Computed values

Calculations on an m-HfO2 (-111) slab in vacuum (P21/c, 6 cation layers) (bare, defects per 44 Å²: 1 Be on Hf and 1 V_O, dopant position: cation layer 1 (surface)) with PBEsol on r2SCAN+rVV10 geometries (remark: not checked against measurements) yield a solution energy (taking up wurtzite BeO and giving off monoclinic HfO2) of 1.095 eV per Be and a doping-induced change in the vacuum level difference (dopant-side surface minus opposite surface) of 0.29 eV.